First-principles data

At the r2SCAN+rVV10 level, the band of the bend of CH bonded to two C and Ru (mixed with the C-C stretch of CH bonded to two C and Ru; skeletal bend at CH bonded to two C and Ru; the highest in wavenumber of 6 such; 2 modes per cell) at the reacting site after the step Si-H* + RuCp2 → Si-Ru(C5H5)* + CpH on H-terminated Si(100)-(2×1) (one H per dimer atom) (1.2 nm² cell) (remark: the product may have lower forms) shows a harmonic wavenumber of the band's lowest mode of 1429 cm-1 and a harmonic wavenumber of the band's highest mode of 1436 cm-1.
According to r2SCAN+rVV10, the band of the rock of CH3 bonded to Si (mixed with the bend of OH bonded to two Al; the higher in wavenumber of 2 such; 4 modes per cell) at the reacting site after the step O-H* + SiMe2(NMe2)2 → O-SiMe2(NMe2)* + HNMe2 on hydroxylated α-Al2O3(0001), with 15.3 bridging OH per nm² (1.4 nm² cell) (remark: such values missed their lab check in r2SCAN+rVV10; the product may have lower forms) has a harmonic wavenumber of the band's lowest mode of 744 cm-1, a harmonic wavenumber of the band's highest mode of 834 cm-1, a harmonic wavenumber (as seen by a field normal to the surface) of 812 cm-1 and a harmonic wavenumber (as seen by a field parallel to the surface) of 802 cm-1.